L12 TiCo3 in Pm-3m, Au substituting for Co, 1 in 24 by r2SCAN meta-GGA (remark: doubtful) → substitution energy 0.17 eV
Ti5Se4 in I4/m, #87, Ru incorporated on the Ti sublattice (7-fold site), 1 out of 15 by PET-OMat-S (machine-learned potential) → substitution energy 1.52 eV
YRhAuAg in Pmmm, Hg substituting for Au, 1 in 8 by r2SCAN+SOC → substitution energy 0.89 eV
Cu2Al2S3Te in C2, #5, As incorporated on the Te sublattice, 1 out of 4 by HSE06 hybrid DFT (remark: doubtful: it includes the strain energy of another functional's geometry) → substitution energy 1.11 eV
CoNi3Al2 in P4mm, #99, Si incorporated on the Al sublattice (next to 4 Co and 4 Ni), 1 out of 8 by GGA-PBEsol → substitution energy -0.55 eV
HgZn4Te5 in Cm, #8, B incorporated on the Zn sublattice (site 2 of 4), 1 out of 12 by SevenNet-0 (machine-learned potential) → substitution energy 2.35 eV
TaNbP2 in Pc, Sb substituting for P (next to 1 Nb and 5 Ta), 1 in 16 by r2SCAN+D3(BJ)-ATM (remark: doubtful: it includes the strain energy of another functional's geometry) → substitution energy 2.89 eV
BaAu3Si in P21/m, #11, Pb incorporated on the Si sublattice, 1 out of 6 by GGA-PBEsol → substitution energy 1.17 eV
LiH2OCl in Pmma, #51, P incorporated on the O sublattice, 1 out of 8 by PBEsol+D3(BJ) (remark: doubtful: it includes the strain energy of another functional's geometry) → substitution energy 6.25 eV
Ca4IrO6 in R-3c, #167, F incorporated on the O sublattice, 1 out of 24 by r2SCAN meta-GGA → substitution energy -1.18 eV
Ge (germanium) in P-3m1, #164, substitutional Ta atom, 1 out of 36 by r2SCAN meta-GGA (remark: doubtful) → substitution energy 2.79 eV
Mg3RhAg in C2/c, #15, Cd incorporated on the Mg sublattice (next to 2 Ag, 9 Mg and 3 Rh), 1 out of 18 by PET-OMat-S (machine-learned potential) → substitution energy 0.16 eV
Nb2MnPd in P4/mmm, Co substituting for Pd, 1 in 8 by r2SCAN+rVV10 → substitution energy 1.30 eV
2H-molybdenum ditelluride, Ti incorporated on the Mo sublattice, 1 out of 8 by HSE06 hybrid DFT (remark: doubtful: it includes the strain energy of another functional's geometry) → substitution energy -0.40 eV
NbRhCu4 in F-43m, #216, Ir incorporated on the Rh sublattice, 1 out of 4 by LAK (remark: doubtful: it includes the strain energy of another functional's geometry) → substitution energy -0.20 eV
D019 Ti3In in P63/mmc, #194, Mn incorporated on the Ti sublattice, 1 out of 18 by HSE06 hybrid DFT (remark: doubtful: it includes the strain energy of another functional's geometry) → substitution energy -1.26 eV
AgInSe2O8 in C2/m, #12, F incorporated on the O sublattice (site 2 of 3), 1 out of 32 by DFT-LDA (remark: doubtful: it includes the strain energy of another functional's geometry) → substitution energy -1.13 eV
Mg2AgInSe4 in Cm, #8, Cu incorporated on the Ag sublattice, 1 out of 4 by HSE06 hybrid DFT (remark: doubtful: it includes the strain energy of another functional's geometry) → substitution energy -0.17 eV
BaNi2Ge in P63/mmc, #194, As incorporated on the Ge sublattice, 1 out of 8 by GGA-PBEsol → substitution energy -0.34 eV
YSc4InN6 in P3m1, Zr substituting for Sc (site 3 of 4), 1 in 12 by PET-MAD-S 1.6+D3(BJ) (machine-learned potential) → substitution energy -0.06 eV
LaScNiS3 in P21/m, #11, Se incorporated on the S sublattice (4-fold site), 1 out of 12 by GGA-PBEsol → substitution energy 0.48 eV
Zr2Si (dizirconium silicide) in I4/mcm, #140, Mn incorporated on the Zr sublattice, 1 out of 16 by HSE06 hybrid DFT (remark: doubtful: it includes the strain energy of another functional's geometry) → substitution energy 2.03 eV
Hf3TiS2Se6 in P3m1, #156, As incorporated on the Se sublattice (site 4 of 6), 1 out of 18 by optB88-vdW (remark: doubtful: it includes the strain energy of another functional's geometry) → substitution energy 2.08 eV
Ti5Si3 (pentatitanium trisilicide) in P63/mcm, #193, Cd incorporated on the Ti sublattice (15-fold site), 1 out of 20 by BLYP (remark: doubtful: it includes the strain energy of another functional's geometry) → substitution energy 1.88 eV
Y2Pd3AgAl4 in C222, Au substituting for Pd (4-fold site), 1 in 9 by r2SCAN+SOC (remark: doubtful: it includes the strain energy of another functional's geometry) → substitution energy 0.19 eV
orthorhombic perovskite cadmium metastannate, Bi incorporated on the Sn sublattice, 1 out of 8 by SevenNet-l3i5 (machine-learned potential) → substitution energy 2.30 eV
MgLa2Pt3Zn4 in C222, #21, Ag incorporated on the Zn sublattice (site 1 of 3), 1 out of 12 by GGA-PBEsol → substitution energy 0.52 eV
CaCu4In in F-43m, Ti substituting for Ca, 1 in 4 by HSE06 hybrid DFT → substitution energy 0.74 eV
Ca3MgPd8 in R3m, #160, Cd incorporated on the Ca sublattice (next to 3 Ca, 1 Mg and 12 Pd), 1 out of 12 by GGA-PBEsol → substitution energy 1.37 eV
Al4Hf2NbC6 in R-3m, V substituting for Hf, 1 in 8 by BEEF-vdW (remark: doubtful: it includes the strain energy of another functional's geometry) → substitution energy 2.11 eV
Ti3CAsN in P-3m1, #164, S incorporated on the N sublattice, 1 out of 8 by rev-vdW-DF2 (remark: doubtful: it includes the strain energy of another functional's geometry) → substitution energy 2.09 eV
NiAl2O4 in Fd-3m, Zn substituting for Al, 1 in 16 by r2SCAN+rVV10 (remark: doubtful: it includes the strain energy of another functional's geometry) → substitution energy 0.79 eV